According to HSE06, OS7Si4 in P1 has a calculated energy gap of 3.53 eV.

According to PET-MAD-S 1.6 (machine-learned potential), NbZrC in P3m1 has a lowest zone-centre optic mode frequency (negative when imaginary) of 137.3 cm⁻¹.

According to M08-HX, strontium aluminum niobate in Fm-3m (under uniaxial strain of +4.5% in the [111] direction) has a calculated energy gap of 7.43 eV.

At the HSE06 level, the Zr-Au-Ga compound ZrAuGa in P6_3mc shows a density of states within about 0.2 eV of the Fermi energy of 0.225 states/eV per atom.